First-principles data

Q: What does DFT (PBEsol) give for the (100) surface of Li2VAlO4 (space group Pmmn) (10.1 Å film)?
A: The surface energy per unit area is 0.72 J/m².